Calculated properties

| compound | case | functional | remark | binding energy Eb (> 0 if bound) with respect to the F interstitial 7.1 Å deep in Ge, for EF at the Ge VBM [eV] | binding energy with respect to the fluorine interstitial 7.1 Å deep in the germanium (positive when bound) for a Fermi level in the middle of the germanium band gap [eV] | Eb (relative to F_i at 7.1 Å depth in Ge, EF = EC of Ge, positive if bound) [eV] |
|---|---|---|---|---|---|---|
| threefold-coordinated Ge defect (bonded to three Ge) to which F is added, near the interface of SiO₂ on (001)-oriented Ge | 1.0 Å on the germanium side of interface no. 2 | r2SCAN | one site in one model; the site was built around H, so may be tight; a lower structure may be missing; not checked against measurements | 1.53 | 1.27 | 1.01 |